The reaction O-H* + Hf(NMe2)4 → O-Hf(NMe2)3* + HNMe2 (Hf(NMe2)4 = tetrakis(dimethylamido)hafnium) at a full inhibitor layer of butanoic acid (bound by nPrCOOH + OH* → C4H7O2* + H2O; 5.0 per nm²) on amorphous HfO2 with 6.7 OH per nm² (1.19 nm² cell, gas at 10 Pa) was studied in transition-state theory on r2SCAN+rVV10 (remark: not checked against measurements; from a constrained structure, not a true saddle; one patch of a glass that a learned potential made; with estimated vibrations), where its log10 of the pre-exponential factor for the reaction from the adsorbed state in s⁻¹ at 250 °C equals 9.9 and its log10 of the rate constant from the adsorbed state in s⁻¹ at 250 °C equals -43.7.

Within transition-state theory on r2SCAN+rVV10, the reaction [C4H9S]* + Mo(C6H6)2 → [C4H9S]Mo(C6H6)* + C6H6 at a full inhibitor layer of butanethiol (bound by BuSH → C4H9S* + ½ H2; 6.1 per nm²) on bare tungsten(110) (1.48 nm² cell, gas at 10 Pa) (remark: not checked against measurements; from a constrained structure, not a true saddle; with estimated vibrations) is found to have a log10 of the pre-exponential factor for the reaction from the adsorbed state in s⁻¹ at 250 °C of 11.9 and a log10 of the rate constant from the adsorbed state in s⁻¹ at 250 °C of -73.1.

The reaction HfCp(NMe2)3 → Hf(C5H5)(NMe2)2* + NMe2* (HfCp(NMe2)3 = (cyclopentadienyl)tris(dimethylamido)hafnium) at a full inhibitor layer of octylphosphonic acid (bound by OctPO3H2 → PC8H18O3* + ½ H2; 5.4 per nm²), less one molecule per cell, on bare Cu(111) (1.48 nm² cell, gas at 10 Pa) was studied in transition-state theory on r2SCAN+rVV10 (remark: not checked against measurements; a surface atom is drawn up, over an unknown barrier; from a constrained structure, not a true saddle; the inhibitors move aside, over an unknown barrier; the reference layer relaxed to a lower form; with estimated vibrations), where its log10 of the pre-exponential factor for the reaction from the adsorbed state in s⁻¹ at 250 °C equals 9.8 and its log10 of the rate constant from the adsorbed state in s⁻¹ at 250 °C equals -38.3.

Within transition-state theory on r2SCAN+rVV10, the reaction [C4H7O2]* + Ru(tmm)(CO)3 → [C4H7O2]Ru(tmm)(CO)2* + CO (Ru(tmm)(CO)3 = tricarbonyl(trimethylenemethane)ruthenium) at a full inhibitor layer of butanoic acid (bound by nPrCOOH → C4H7O2* + ½ H2; 5.6 per nm²) on bare TiN(100) surface (1.78 nm² cell, gas at 10 Pa) (remark: not checked against measurements; from a constrained structure, not a true saddle; its electronic state is in doubt; with estimated vibrations) is found to have a log10 of the pre-exponential factor for the reaction from the adsorbed state in s⁻¹ at 250 °C of 11.3 and a log10 of the rate constant from the adsorbed state in s⁻¹ at 250 °C of -58.8.

Within transition-state theory on r2SCAN+rVV10, the reaction Ru(acac)3 → Ru(acac)2* + acac* (Ru(acac)3 = tris(acetylacetonato)ruthenium) on bare Ru(0001) (1.57 nm² cell, gas at 10 Pa) (remark: this method missed its lab check on sticking probabilities; a higher saddle may lie on the way; crowded by its periodic images; the adsorbed molecule has a nearly broken bond) is found to have a log10 of the pre-exponential factor for the reaction from the adsorbed state in s⁻¹ at 250 °C of 11.9 and a log10 of the rate constant from the adsorbed state in s⁻¹ at 250 °C of 3.9.

Within transition-state theory on r2SCAN+rVV10, the reaction OMe* + RuO4 → RuO4(OMe)* (bound by one of its O in the place of that OMe) on OCH3-functionalized α-cristobalite SiO2(101) (4.9 groups nm⁻²) (1.63 nm² cell, gas at 10 Pa) (remark: this method missed its lab check on sticking probabilities; with estimated vibrations) is found to have a log10 of the pre-exponential factor for the reaction from the adsorbed state in s⁻¹ at 250 °C of 11.0 and a log10 of the rate constant from the adsorbed state in s⁻¹ at 250 °C of 0.2.